| Compound | Theory | Remark | Activation barrier with respect to the separately adsorbed reactants [eV] |
|---|---|---|---|
| conversion of adsorbed CHCHCHCHCH and adsorbed oxygen into adsorbed CHCHCHCHC and adsorbed OH on Ru(0001) | r2SCAN+rVV10//rev-vdW-DF2 | the same calculation in rev-vdW-DF2 missed its lab check | 1.52 |